DFT results

## tetragonal TlMgKF4 in I4mm
r2SCAN results
volume: 15.5 Å³ per atom

## Ti2Co3Cu in R-3m
SevenNet-l3i5 (machine-learned potential) results
remark: without LO-TO splitting
highest zone-center phonon frequency: 366 cm⁻¹

## tetragonal NaK2OBr in P4/mmm
MACE-MPA-0 (machine-learned potential) results
lowest optical phonon at the zone centre (negative if imaginary): 58.75 cm⁻¹

## Sc3Pb2 in R-3m
LDA results
volume: 25.2 Å³ per atom